Compound  Symmetry  System  expt.  Method  Remark  Electron affinity (EA) [eV]
anatase titanium dioxide(110) surface  #141  4.0-Å-thick slab  TiO2 (anatase, I41/amd): electron affinity = 3.9 eV  DFT (PBEsol)  -  4.1
BiSb3Se2Te4  #8  2D sheet, 2-layer slab  -  HSE06 hybrid DFT  doubtful  4.4